First-principles data

GaAs (gallium arsenide), As_Ga-B_Ga pair, minimum-energy configuration at every charge state
functional: hybrid DFT (HSE06)
ΔEf (q = 0) at a hydrostatic volume change ΔV/V0 = -1.5%: -96 meV
ΔEf (q = 0) at a hydrostatic volume change ΔV/V0 = +1.5%: 88 meV
E_f(ε) − E_f(0) for charge state q = 0, biaxial strain ε = -2% in the (001) plane, most favorable orientation: -238 meV
E_f(ε) − E_f(0) for charge state q = 0, biaxial strain ε = +2% in the (001) plane, most favorable orientation: 15 meV
E_form(ε = -1%) − E_form(ε = 0), uniaxial σ ∥ [110], q = 0, lowest-energy orientation: -79 meV
E_form(ε = +1%) − E_form(ε = 0), uniaxial σ ∥ [110], q = 0, lowest-energy orientation: -69 meV

cubic Y2O3 in Ia-3, Sb on Y's site, in its lowest form at each charge
functional: hybrid DFT (HSE06)
remark: not checked against measurements
ΔEf (q = 0) at a hydrostatic volume change ΔV/V0 = -1.5%: 32 meV
ΔEf (q = 0) at a hydrostatic volume change ΔV/V0 = +1.5%: -37 meV
E_f(ε) − E_f(0) for charge state q = 0, biaxial strain ε = -2% in the (001) plane, most favorable orientation: 29 meV
E_f(ε) − E_f(0) for charge state q = 0, biaxial strain ε = +2% in the (001) plane, most favorable orientation: -63 meV
E_form(ε = -1%) − E_form(ε = 0), uniaxial σ ∥ [110], q = 0, lowest-energy orientation: 6 meV
E_form(ε = +1%) − E_form(ε = 0), uniaxial σ ∥ [110], q = 0, lowest-energy orientation: -14 meV